DFT results

PBEsol predicts that zinc at the manganese position in MgMn intermetallic (Pm-3m) (substituted fraction x = 1/16) has a substitution energy of -0.70 eV.

rev-vdW-DF2 predicts that nitrogen at the sulfur position (site 2 of 3) in TaPtS<sub>3</sub>Se (P3m1) (substituted fraction x = 1/12) (remark: doubtful: it includes the strain energy of another functional's geometry) has a substitution energy of 3.09 eV.

PET-OMat-S (machine-learned potential) gives antimony at the silicon position (site 2 of 2) in HfSnSi<sub>2</sub>O<sub>8</sub> (I-4m2) (substituted fraction x = 1/6) a substitution energy of 6.55 eV.

r²SCAN+rVV10 gives germanium at the gallium position in zincblende GaN (F-43m) (substituted fraction x = 1/27) (remark: doubtful) a substitution energy of 2.27 eV.